Simulation summary

LaPd₄ZnAl₂ (space group R-3m) was studied in r²SCAN, where its reflectance (λ = 450 nm) equals 48 %, its reflectance (λ = 550 nm) equals 60 %, its reflectance (λ = 633 nm) equals 74 % and its reflectance (λ = 650 nm) equals 75 %. Within r²SCAN, ScHf₂TiN₄ (space group P2/m) is found to have a net magnetic moment μ of 0.00 μB per atom. Within r²SCAN, Sc6Ir5Al (space group Immm) is found to have an interband contribution to ε_2 at 0.5 eV of 67, an interband contribution to ε_2 at 0.75 eV of 117, an interband contribution to ε_2 at 1 eV of 85, an interband contribution to ε_2 at 1.25 eV of 39, an interband contribution to ε_2 at 1.5 eV of 24 and an interband contribution to ε_2 at 2 eV of 11. Within r²SCAN+rVV10, Rb2EuCl4 (space group I4/mmm) is found to have an atomic volume of 35.8 A^3/atom. Within r²SCAN, SrAu (space group Cmcm) is found to have a per-atom electron population of the occupied Au(5d) states of 9.9 and an occupied Au 5d band centre relative to E_F of -4.71 eV. Within r²SCAN, Sc₈IrPd₂ (space group C2/m) is found to have a shortest Sc–Pd bond length of 2.62 Å and a shortest Sc–Ir bond length of 2.72 Å. Within r²SCAN, EuPdZn (space group Pnma) is found to have a per-atom electron population of the occupied Eu(5d) states of 1.9, an occupied Eu 5d band centre relative to E_F of -2.58 eV, a per-atom electron population of the occupied Eu(4f) states of 6.8, an occupied Eu 4f band centre relative to E_F of -0.40 eV, a per-atom electron population of the occupied Pd(4d) states of 9.4 and an occupied Pd 4d band centre relative to E_F of -3.13 eV. KSmF₄ (space group Pnma) was studied in r²SCAN, where its hole effective mass along [010] equals 14 mₑ, its c-axis hole effective mass equals 20 mₑ and its hole eff. mass (a direction) equals 22 mₑ.